Simulation summary

When a surface Mo atom (bonded to 10 Mo, and to O of the adsorbate; 0.1 Å above the adsorbate-free surface's top heavy atom; one of 2 alike) beside intact adsorbed (3-aminopropyl)triethoxysilane on bare Mo(110) (coverage 0.65 per nm²) is calculated with r²SCAN+rVV10, the smallest bonded Mo–Mo distance is 2.70 Å, the Mo-Mo bond length (max) is 3.17 Å and the substrate–adsorbate bond distance d(Mo–O) is 2.27 Å.